First-principles data

r²SCAN run on tetragonal Ce6Pd16Al7 (I4mm) finished: largest atomic moment = 0.88 μB, magnetisation = 0.07 T, size of the spin polarisation at Fermi level = 25 %
r2SCAN+rVV10 run on trigonal Na2VCl6 (P-3) (remark: the magnetic order is undecided) finished: largest atomic moment = 0.96 μB, magnetisation = 0.05 T, lead of parallel spins over the best other order = 0.0 meV per magnetic atom
r²SCAN run on La2ScZrSnSiN (C2/m) (remark: the magnetic order is undecided) finished: largest atomic moment = 0.16 μB, magnetisation = 0.10 T, size of the spin polarisation at Fermi level = 0.00 %
r2SCAN+rVV10 run on VS2 (R3) (remark: the magnetic order is undecided) finished: largest atomic moment = 1.00 μB, magnetisation = 0.05 T, size of the spin polarisation at Fermi level = 77 %, lead of parallel spins over the best other order = -1 meV per magnetic atom
r2SCAN+U run on rhombohedral Al3MoO6 (R32) finished: largest atomic moment = 1.58 μB, magnetisation = 0.00 T, lead of parallel spins over the best other order = -678 meV per magnetic atom
r²SCAN run on triclinic NaGdGe38Se8S32 (P1) (remark: the magnetic order is undecided) finished: largest atomic moment = 6.96 μB, magnetisation = 0.04 T, lead of parallel spins over the best other order = 0.0 meV per magnetic atom
r2SCAN+rVV10 run on trigonal RbHf12B16Bi7 (P3m1) (remark: the magnetic order is undecided) finished: largest atomic moment = 0.08 μB, magnetisation = 0.02 T, size of the spin polarisation at Fermi level = 2 %
HSE06 run on tetragonal SrNiSi4O10 (P4/ncc) finished: largest atomic moment = 1.70 μB, magnetisation = 0.11 T
r²SCAN run on Cr2SnO6 (P42/mnm) finished: largest atomic moment = 1.80 μB, magnetisation = 0.50 T, size of the spin polarisation at Fermi level = 100 %, lead of parallel spins over the best other order = 36 meV per magnetic atom
r2SCAN+U run on KCu3Ni3Sc(P2O7)4 (P2) (remark: the magnetic order is undecided) finished: largest atomic moment = 1.75 μB, magnetisation = 0.07 T, lead of parallel spins over the best other order = -4 meV per magnetic atom
HSE06 run on triclinic Mg8PtMo15O56 (P1) (remark: the magnetic order is undecided) finished: largest atomic moment = 0.68 μB, magnetisation = 0.00 T
r2SCAN+U run on orthorhombic LiAlCr2V2O8 (C2221) finished: largest atomic moment = 2.36 μB, magnetisation = 0.17 T, lead of parallel spins over the best other order = -59 meV per magnetic atom
r²SCAN run on tetragonal TiMnFe2Ni4Sb4 (P-42m) finished: largest atomic moment = 4.05 μB, magnetisation = 0.00 T, size of the spin polarisation at Fermi level = 0.00 %, lead of parallel spins over the best other order = -75 meV per magnetic atom
r²SCAN run on orthorhombic WCo6Pt (Amm2) finished: largest atomic moment = 1.79 μB, magnetisation = 0.00 T, size of the spin polarisation at Fermi level = 0.00 %, lead of parallel spins over the best other order = -6 meV per magnetic atom
r²SCAN run on cubic Ca3NTe (Pm-3m) (remark: the magnetic order is undecided) finished: largest atomic moment = 0.02 μB, magnetisation = 0.02 T, size of the spin polarisation at Fermi level = 1 %
r²SCAN run on orthorhombic YThRu2 (Amm2) (remark: the magnetic order is undecided) finished: largest atomic moment = 0.17 μB, magnetisation = 0.03 T, size of the spin polarisation at Fermi level = 7 %, lead of parallel spins over the best other order = 1 meV per magnetic atom
r²SCAN run on tetragonal Ir2TaO6 (P42/mnm) finished: largest atomic moment = 0.22 μB, magnetisation = 0.11 T, size of the spin polarisation at Fermi level = 6 %, lead of parallel spins over the best other order = 13 meV per magnetic atom
r²SCAN run on tetragonal KCu3O4 (P4/mmm) finished: largest atomic moment = 0.53 μB, magnetisation = 0.00 T, lead of parallel spins over the best other order = -100 meV per magnetic atom
r2SCAN+rVV10 run on trigonal Li9Ba2Cu19 (P-3m1) (remark: the magnetic order is undecided) finished: largest atomic moment = 0.15 μB, magnetisation = 0.01 T, size of the spin polarisation at Fermi level = 0.00 %
r2SCAN+rVV10 run on orthorhombic BiVS3 (Pnma) finished: largest atomic moment = 1.69 μB, magnetisation = 0.23 T, lead of parallel spins over the best other order = 2 meV per magnetic atom
r2SCAN+U+rVV10 run on monoclinic MoSiO2(PO4) (C2/c) finished: largest atomic moment = 1.73 μB, magnetisation = 0.00 T, lead of parallel spins over the best other order = -26 meV per magnetic atom
r²SCAN run on tetragonal Cu6Al19Se32 (P-42m) (remark: the magnetic order is undecided) finished: largest atomic moment = 0.09 μB, magnetisation = 0.01 T, size of the spin polarisation at Fermi level = 58 %
r²SCAN run on trigonal Hf7Ta5N18 (P3) (remark: the magnetic order is undecided) finished: largest atomic moment = 0.14 μB, magnetisation = 0.03 T, size of the spin polarisation at Fermi level = 85 %
r2SCAN+rVV10 run on Zr4Ti2SnTcSe16 (C2/m) (remark: the magnetic order is undecided) finished: largest atomic moment = 2.03 μB, magnetisation = 0.06 T, lead of parallel spins over the best other order = -11 meV per magnetic atom